Computed values

| Crystal | Space group | Case | Method | Remark | Result |
|---|---|---|---|---|---|
| Al6Re | Cmcm | interstitial O next to a vacancy of Re | PBEsol | not checked against measurements; probably only metastable against splitting into two defects | relative formation energy of O (most stable site = 0) under extreme Al-rich conditions, at which a native defect forms at no energy cost 0.37 eV; relative formation energy of O (most stable site = 0) under extreme Re-rich conditions, at which a native defect forms at no energy cost 2.96 eV; defect formation energy relative to the lowest-energy O site, with chemical potentials halfway between their extremes 1.66 eV |
| Al$_5$W | P6$_3$22 | pair made of O at an interstitial site and a vacant Al site, vacancy on the 2b Al site, in a hole beside the vacant site | PBEsol | not checked against measurements | relative formation energy of O (most stable site = 0) under extreme Al-rich conditions, at which a native defect forms at no energy cost 1.77 eV; relative formation energy of O (most stable site = 0) under extreme W-rich conditions, at which a native defect forms at no energy cost 1.28 eV; defect formation energy relative to the lowest-energy O site, with chemical potentials halfway between their extremes 1.52 eV |